Calculated properties

low-density a-InGaZnO4 (ρ = 4.75 g/cm³), O atom (bonded to 2 In and 1 Zn; 2.41 Å from the defect) at an O vacancy holding one H (charge -1; as H on metal; the missing O was bonded to 3 In; nearest metals In at 2.0 Å, In at 2.6 Å, In at 2.9 Å, Zn at 3.1 Å and In at 3.6 Å) / LAK on r2SCAN geometries (remark: such values missed their lab check; a learned potential made the glass; metals trap two of the electrons, and in HSE06 such forms are almost never as stable as charge +1) / C_Q(¹⁷O): 5.50 MHz